Formula	Space group	System	Method	Linear thermal expansion at 300 K in dynamics under a potential corrected by DFT [10⁻⁶/K]
M′-samarium orthotantalate	-	temperature: 1200	PET-OMat corrected by r2SCAN, by classical dynamics at 300 K	9.0
triclinic MgBe3V8O24	P1	temperature: 800	PET-MAD corrected by r2SCAN, by classical dynamics at 300 K	-5.6
BaSm2PtO5	P4/mbm	-	PET-OMat corrected by r2SCAN, by classical dynamics at 300 K	12.6
Hf2O(PO4)2	C2/m	temperature: 1200	PET-MAD corrected by r2SCAN, by classical dynamics at 300 K	2.3
orthorhombic BeSiO3	Aem2	temperature: 1200	PET-MAD corrected by r2SCAN, by classical dynamics at 300 K	7.8